{"compound": "adsorbed Cl atom on I-precovered Rh(111), I precoverage 6.0 × 10¹⁴ cm⁻²", "system": "supercell area of 1.01 nm²", "method": "rev-vdW-DF2", "smallest bond length between Cl of the adsorbate and Rh of the surface [Å]": 2.32}